Calculations on perovskite SrTiO3 with 4 Ba for Sr in 8 formula units (one quasi-random cell, (111) film clamped to the lattice of SrRuO3, space group Cc) with DFT-LDA (remark: not checked against measurements; for one orientation of the dopants) yield an elastic strain energy relative to the stress-free state of 11.9 meV per formula unit, an average biaxial stress (+ tensile, − compressive) of -3.6 GPa and a biaxial strain (positive = tensile) of -0.94 %.
Calculations on rutile TiO2 with 2 Ti replaced by Y and 1 oxygen vacancy in a supercell of 8 formula units (lowest arrangement found, (110) film clamped to the lattice of RuO2, space group Cm) with DFT (PBEsol) (remark: not checked against measurements; the rutile cell may be better seen as another phase, as it has trigonal-prismatic sites; the rutile cell is partly reconstructed; for one orientation of the dopants) yield an elastic strain energy relative to the stress-free state of 66.5 meV per formula unit and an average biaxial stress (+ tensile, − compressive) of -2.2 GPa.